First-principles data

W2 cluster on defective freestanding 1L-MoS2, with 1 of every 16 top-face S atoms missing (unreacted with the surface) was studied in r2SCAN+rVV10 (remark: this method missed its lab check; only one of the forms has an atom in the vacancy; rests on an intact structure that is metastable against reacting with the surface; the flat form isn't level), where its energy of the heaped or upright form less the flat-lying form equals 3.60 eV.

Within r2SCAN+rVV10, HBr on clean Ni(111) (coverage 1.20 per nm², reacted: split into Br (on Ni) and H (on Ni), 1 Br-H bond opened) (remark: this method missed its lab check; other products may be lower) is found to have a reactive adsorption energy from the gas (negative if exothermic) of -2.46 eV.

Within LDA on r2SCAN+rVV10 geometries, Si_Ga substitutional defect at the 180° DW on (10-10) in wz-GaN (the zigzag inversion boundary IDB*, charge +1, one defect per 99 Å² of wall, wall moving held flat) (remark: not checked against measurements; uncorrected for its images' field, which can attract the wall) is found to have an activation energy for the domain wall to step through the defect (easier direction) of 3.722 eV, an energy barrier for the domain wall to step through the defect in the harder direction of 3.886 eV, an overall energy barrier for the domain wall to pass the defect, easier direction of 3.722 eV and a ΔE_barrier for the DW to pass the defect, overall, harder direction of 3.886 eV.

Within LAK on r2SCAN geometries, an In atom (bonded to 6 O; 3.39 Å from the defect) at interstitial H (charge -1; as H on metal; nearest metals Zn at 1.7 Å, In at 1.8 Å, In at 2.7 Å, Zn at 3.3 Å and In at 3.4 Å) in amorphous mixed oxide of indium, gallium and zinc in the atomic proportions 1:3:6 (remark: such values missed their lab check, which had only other elements; a learned potential made the glass; usually not the lowest form at this charge) is found to have a ¹¹⁵In quadrupolar coupling constant C_Q of -213 MHz.

(CH3)3CNH/β-Mo2N(001) (mixed Mo/N termination) was studied in RPBE//rev-vdW-DF2 (remark: the same calculation in rev-vdW-DF2 missed its lab check), where its formation energy relative to CH4(g), NH3(g) and H2(g) equals 3.33 eV.

H(ads) on Ru(0001) with 1.3 C5H4Et(ads) per nm² already present (1.59 nm² cell) was studied in rev-vdW-DF2 (remark: this method missed its lab check on clean surfaces), where its formation energy with H2(g) as the reference state equals -0.57 eV.

Within RPBE ΔSCF on r2SCAN+rVV10 geometries, a surface Al atom (bonded to 6 Ru and 4 Al, and to C of the adsorbate; level with the adsorbate-free surface's top heavy atom) beside intact adsorbed CH3 on bare RuAl (110) substrate (coverage 1.00 per nm²) (remark: its lab check passed, but had no case like this; its calibration, in a metal, may not carry over) is found to have an Al 2p3/2 binding energy (referenced to the Fermi level, calibrated to one measured line) of 72.20 eV.

Within r²SCAN, cobalt monosilicide in No. 198 (remark: not checked against measurements) is found to have a ballistic conductance per cross-sectional area of the bulk crystal for [100] transport at 300 K of 0.0657 ×10¹⁵ S/m².

CCCHCHCHO* → CHCHCHCC* + O* on Cu(111) was studied in rev-vdW-DF2 (remark: not checked against measurements), where its Δ_rE for separately adsorbed species equals 0.59 eV.

Within r2SCAN+rVV10, Ir(111) under 1.5% of biaxial compression is found to have an E_d − E_F (outermost-layer Ir atoms) of -2.44 eV.

Within rev-vdW-DF2, SiH2Br2 adsorbed on Si-terminated C49-TiSi2(021) (axes a < c < b) (remark: this method missed its lab check on binding energies; some starts fell apart, so it may be short-lived) is found to have a Gibbs free energy change on adsorption (harmonic) at 200 °C and 10 Pa of 0.83 eV, a Gibbs free energy change on adsorption (harmonic) at 300 °C and 10 Pa of 1.07 eV and a Gibbs free energy change on adsorption (harmonic) at 400 °C and 10 Pa of 1.31 eV.

Within DD-r2SCAN, a Ga substitutional on Mg in magnesium monoxide (in its lowest form at each charge) (remark: not checked against measurements) is found to have a ΔV_rel (q = -1, E_F = E_V) of 14.6 Å3, a ΔV_rel (q = -1, E_F = E_C) of 4.2 Å3, a dΔE_f/dε for (001) in-plane biaxial strain (positive in tension), q = -1, ε_F = 0 at the VBM of -231 meV/% and a formation energy strain slope, uniaxial tension ∥ [110], q = -1, E_F − E_VBM = 0 of -108 meV/%.

the reaction Al(C2H5)Cl2* → AlCl2* + C2H5* on Al-terminated γ-TiAl(110) was studied in optB88-vdW//rev-vdW-DF2 (remark: the same calculation in rev-vdW-DF2 missed its lab check; only an estimate, as no saddle converged), where its reaction barrier measured from the adsorbed reactant equals 0.36 eV and its apparent activation energy relative to the gas-phase reactant equals -1.45 eV.

Within PBEsol, the band of the antisymmetric Si-O stretch of O bonded to C and Si (mixed with the skeletal bend at Si bonded to C and three O; one mode per cell) at the reacting site after the step O-H* + SiPh(OMe)3 → O-SiPh(OMe)2* + MeOH on a-SiO2 surface at a coverage of 4.1 OH/nm² (1.5 nm² cell) (remark: not checked against measurements; one small patch, and a learned potential made the glass; the product may have lower forms) is found to have an I_IR per cell (E ⊥ surface) of 40 km/mol.

Within r²SCAN, an O vacancy (charge +1) in amorphous mixed oxide of indium, gallium and zinc in the atomic proportions 3:1:2 (remark: not checked against measurements; a learned potential made the glass; such forms are almost never the stable ones; most sites may ionize in a larger cell; some sites aren't minima in HSE06) is found to have an rms width of the whole ESR spectrum from In, Ga and H hyperfine splittings (mean of 17 sites) of 226.9 mT, a standard deviation σ of the entire electron paramagnetic resonance spectrum due to indium, gallium and hydrogen hyperfine splittings, smallest of 17 sites of 24.2 mT, a maximum standard deviation of the full EPR spectrum due to In, Ga and H hyperfine coupling among 17 sites of 531.3 mT and a 1σ variation in the total rms hyperfine broadening of the ESR spectrum by In, Ga and H nuclei over 17 sites of 158.7 mT.

Within rev-vdW-DF2//r2SCAN+rVV10, HfI4 adsorbed on hydroxylated (-111) surface of monoclinic ZrO2, with 4.5 bridging OH groups per nm² (1.33 nm² cell) (remark: not checked against measurements; includes a rearrangement of the surface) is found to have an E_ads of the molecule (negative = bound) of -2.76 eV.

Within LDA, GdScO3 perovskite ((001) film at -1% biaxial strain, space group P21/m, pseudocubic axes a ≤ b) (remark: the same calculation in r2SCAN+rVV10 missed its lab check; r2SCAN+rVV10 missed a lab check of how strain shifts anatase's soft mode) is found to have a wavenumber of the soft transverse optical phonon polarised along a of 176 cm^-1, a soft-mode wavenumber along b of 136 cm^-1, a polar soft-mode frequency ω_SM along c of 176 cm^-1, an a-axis soft-mode contribution normalized to the a-axis ionic dielectric constant of 0.24, a Δε_soft/ε_ion along b of 0.55 and a soft-mode dielectric strength normalised to the sum over all polar phonons (E ∥ c) of 0.31.

Within PBEsol (partly with r2SCAN force constants) + T-matrix and Boltzmann transport, an As substitutional on Ga in gallium mononitride (charge +2, no free-carrier scattering, 1e20 defects/cm³, averaged over directions) (remark: the same calculation in r2SCAN missed its lab check on dopants that give free carriers; the defect's scattering is probably a little low) is found to have a lattice thermal conductivity κ_L at 300 K for a boundary mean free path of 20 nm of 17.8 W m⁻¹ K⁻¹, a lattice thermal conductivity κ_L at 300 K for a boundary mean free path of 100 nm of 44.7 W m⁻¹ K⁻¹ and a lattice thermal conductivity κ_L at 300 K for a boundary mean free path of 1000 nm of 96.5 W m⁻¹ K⁻¹.

a vacuum-separated HfO2 (010) slab containing 4 cation layers and constructed from the monoclinic structure (space group P21/c) (bare) was studied in HSE06 on r2SCAN+rVV10 geometries (remark: not checked against measurements; it may have no barrier to the lower form; only metastable), where its specific surface energy (mean of both faces) equals 2.03 J/m², its energy measured from that of the bulk P21/c monoclinic structure equals 833.8 meV per cation and its vacuum-level difference ΔE_vac between the two sides (absolute value) equals 0.01 eV.

A Fe substitutional on C in 3C-carborundum (charge +2, 2 unpaired electrons, Fe relaxed off the site, like an interstitial beside a vacancy, no free-carrier scattering, 1e20 defects/cm³) was studied in PBEsol (partly with r2SCAN force constants) + T-matrix and Boltzmann transport (remark: the same calculation in r2SCAN missed its lab check on dopants that give free carriers; the defect's scattering is probably a little low; leaves out scattering by the defect's spin or reorientation; may not be converged in the phonon mesh; from a small supercell, whose images affect the defect strongly; rough, as it relaxed to another structure than r2SCAN's; that move may be an artifact of one k-point; rough, as its distortion may be an artifact of one k-point; sensitive to a small gap between the defect's levels), where its relative reduction in κ_ph (300 K) equals 69 % and its added lattice thermal resistivity Δ(1/κ_L) at 300 K equals 4.7 m K/kW.

Within r2SCAN-D4//ωB97X-D3(BJ), the gas-phase dissociative ionization e⁻ + ZrCl(OMe)2 → ZrCl(OMe) + OCH3⁺ (rearranged) + 2 e⁻ (remark: not checked against measurements; a ground state's spin is unsure) is found to have a reaction threshold energy from thermochemistry at 0 K of 12.46 eV.

A Br substitutional on O in alpha-aluminum(III) oxide in No. 167 was studied in r²SCAN, where its unpaired-electron count n_unp at a net charge of +3 equals 0.0, its unpaired-electron count n_unp at a net charge of +2 equals 1, its unpaired-electron count n_unp at a net charge of +1 equals 0.0, its unpaired-electron count n_unp at a net charge of 0 equals 1 and its Br local moment for q = +2 (PAW sphere) equals 0.27 μB.

Within HSE06, a Pb substitutional on W in 2H-tungsten(IV) sulfide in No. 194 (remark: spin-orbit coupling matters here, and is left out; a lower state may be missing) is found to have a (0/−) level relative to the valence band maximum of 0.32 eV and a (0/−) level's depth below the conduction band minimum of 1.27 eV.

Within r2SCAN-D4//ωB97X-D3(BJ), the gas-phase ion-pair formation e⁻ + Zn(OH)(dmap) → Zn(OH)⁻ + dmap⁺ (rearranged) + e⁻ (dmap: 1-dimethylamino-2-propoxo) (remark: not checked against measurements) is found to have a reaction threshold energy from thermochemistry at 0 K of 7.57 eV.